* rhombohedral ZnNiY₂O₆ in R3̄, No. 148: vdW-DF2 calculated Eg (direct) 1.534 eV
* tetragonal potassium borohydride, (100) slab, 4.6 Å thick: HSE calculated Eg (direct) 6.600 eV